{"formula": "tetragonal As2Be3SiTe2", "sg": "#115", "case": "temperature: 300", "xc": "DFT (r2SCAN)", "lattice thermal conductivity κ_L in the c direction at room temperature from the phonon BTE with the r2SCAN functional [W/m·K]": 41.49, "lattice thermal conductivity enhancement on isotopic purification at room temperature (r2SCAN) [%]": 35.2}
{"formula": "tetragonal Fe3Mn2Ni3", "sg": "#123", "xc": "DFT (r2SCAN)", "formation enthalpy [eV/atom]": -0.16}
{"formula": "monoclinic Mo2O8SnW", "sg": "#8", "case": "temperature: 300", "xc": "Boltzmann equation in PET-MAD, on a structure that the potential relaxed and DFT didn't", "relative coherence contribution to the lattice thermal conductivity at room temperature (BTE, machine-learned potential) [%]": 0.81, "relative contribution of four-phonon processes to the scattering of heat-carrying modes at room temperature, from the Boltzmann transport equation with a machine-learned potential [%]": 2.4, "phonon mean free path at 50% cumulative lattice thermal conductivity at room temperature (BTE, machine-learning potential) [nm]": 82.8, "lattice thermal conductivity κ_a at room temperature (Boltzmann transport, ML potential) [W/m·K]": 16.77, "κ_L along b at room temperature (BTE, MLIP) [W/m·K]": 19.58, "lattice thermal conductivity along [001] at room temperature obtained by solving the BTE with MLIP force constants [W/m·K]": 12.15}
{"formula": "CaLaH5", "sg": "P4/mmm", "xc": "DFT (PBEsol)", "formation enthalpy [eV/atom]": -0.63}
{"formula": "tetragonal Al5CsS8", "sg": "#119", "xc": "DFT (r2SCAN)", "magnetic moment [μ_B/atom]": 0.00}
{"formula": "monoclinic C16H20B2N2", "sg": "#14", "xc": "hybrid DFT (HSE06)", "theoretical direct gap E_g^dir [eV]": 2.51}
{"formula": "cubic LiMgPtSn", "sg": "#216", "xc": "DFT (r2SCAN)", "mass density [g/cm3]": 8.59, "cohesive energy [eV/atom]": 3.77, "total DOS at the Fermi energy [per eV per atom]": 0.259}
{"formula": "As2Se5", "sg": "Fdd2", "xc": "r2SCAN+rVV10", "theoretical energy gap [eV]": 1.80}
{"formula": "orthorhombic AsInSe3Zn3", "sg": "#25", "xc": "hybrid DFT (HSE06)", "theoretical energy gap [eV]": 1.44}
{"formula": "TiWB2", "sg": "Amm2", "case": "(013) surface", "xc": "DFT (r2SCAN)", "surface energy per unit area [J/m²]": 3.72}
{"formula": "monoclinic AsIn3Se3", "sg": "#8", "xc": "r2SCAN+rVV10", "magnetic moment [μ_B/atom]": 0.00}
{"formula": "Cu5O6", "sg": "P2/m", "xc": "r2SCAN+U", "cell volume per atom [Å³ per atom]": 15.6}